First-principles data

HgO (P63mc) was studied in PBEsol+D3(BJ) (remark: doubtful: it relaxed to a cell whose proportions differ from the given one's by over 8%), where its lowest optical phonon at the zone centre (negative if imaginary) equals 47.18 cm⁻¹.
Within GW (G0W0@PBE), Al4PSb3 (Pmm2) (+2% biaxial strain in the (001) plane) is found to have a calculated smallest direct gap of 1.225 eV.
Within DFT (PBEsol), Ga7AlP2As6 (R3) is found to have a lattice constant a of 9.701 Å, a lattice constant c of 11.90 Å, a density of 5.273 g/cm³ and a mean distance to the nearest neighbour of 2.392 Å.
Within DFT (PBEsol), Hf3Nb2WN6 (Cmmm) is found to have a formation energy of -1.37 eV/atom.
Within GW (G0W0@PBE), cubic CaTiO3 (Pm-3m) is found to have a calculated band gap of 3.37 eV. Experiment gives CaTiO3 (Pnma) a band gap of 3.6 eV (approximate).
indium gallium zinc oxide (R3m) (uniaxial strain ε = -1% along [11-20]) was studied in DFT (PBEsol), where its mean electron effective mass equals 0.19 m_e. Experimentally, unstrained InGaZnO4 (amorphous) has an electron mass of 0.34 m_e.
Within HSE03, WMo3Se4Te4 (P-6m2) (remark: doubtful: the step to a band edge, which was taken from another method's bands, may not hold here) is found to have a calculated band gap of 0.00 eV.
Within DFT (PBEsol), ordered In0.75Al0.25N (P-43m) is found to have a volume of 14.1 Å³/atom.
scandium orthoniobate (Pmn21) (uniaxial strain ε = -3% along [001]) was studied in PET-OMat-S (machine-learned potential), where its volume equals 11.8 Å³/atom.
Within DFT (PBE), Na6Cl5Br (Cmmm) (-1% biaxial strain in the (010) plane) is found to have a static dielectric constant of 6.4.
Within LAK, BaPbV2Se6 (P-6m2) (P = 6 GPa) is found to have a density of states within about 0.2 eV of the Fermi level of 0.529 states/eV per atom, a spin polarisation near the Fermi level of 86.97 % and a largest spin moment on one atom of 1.567 μB.
Within vdW-DF-cx, LiAlSbNbO6 (Pm) is found to have a volume of 11.9 Å³/atom.